First-principles data

| Crystal | Space group | Theory | Remark | Formation energy per atom [eV per atom] | measured |
|---|---|---|---|---|---|
| CuInI4 | C2/m, #12 | r2SCAN+D3(BJ) | - | -0.65 | - |
| InGe2Te3 | Immm, #71 | DFT (r2SCAN) | - | -0.11 | - |
| Li2WF6 | P312, #149 | SCAN | doubtful: it includes the strain energy of another functional's geometry | -2.71 | - |
| Pb2SnHg2Te5 | R3m | MACE-MPA-0 (machine-learned potential) | - | -0.25 | - |
| TaS2 | P4_2/mnm, #136 | rVV10 | - | -1.02 | TaS2 (phase not stated): formation enthalpy = -354 kJ/mol, or -1.223 eV/atom (298.15 K) |
| RuRhNiCu | Cmm2, #35 | hybrid DFT (HSE06) | - | 0.34 | - |
| U2W | I4/mmm, #139 | DFT (PBEsol) | - | 0.23 | - |
| Zr2VW3 | P4/mmm, #123 | rev-vdW-DF2 | doubtful: it includes the strain energy of another functional's geometry | 0.20 | - |
| C18H19Br2FeN6O3S2 | Cc | rVV10 | doubtful: the run may have ended in a false, metastable or unconverged electronic or spin state | -0.20 | - |
| LaPdSn4 | Cmcm, #63 | PET-OMAD-S (machine-learned potential) | - | -0.58 | - |
| HfZr2S2Te3Se | P1, #1 | HSE06+D3(BJ) | doubtful: it includes the strain energy of another functional's geometry | -1.36 | - |
| TaPd3Rh5 | Imm2 | r2SCAN+rVV10 | doubtful: it includes the strain energy of another functional's geometry | -0.24 | - |